Simulation summary

| crystal | symmetry | system | method | result | measured |
|---|---|---|---|---|---|
| L12 Fe₃Pt | Pm-3m | +0.5% isotropic strain within the (111) plane | GGA-PBEsol | density of states within about 0.2 eV of the Fermi level 1.113 states/eV per atom; mean Fermi velocity 3.172 10⁵ m/s; spin polarisation near the Fermi level -48.78 %; largest spin moment on one atom 2.703 μB; energy relative to the unstrained cell 0.448 meV/atom; mean in-plane stress, positive in tension 1.669 GPa | unstrained Fe3Pt (Cu3Au type, Pm-3m): ordered moment 2.7 μB (for Fe, 4.2 K, atomically ordered) |
| GaSb3P3As | Pm | - | PBEsol+D3 | density of states within about 0.2 eV of the Fermi level 0.278 states/eV per atom | - |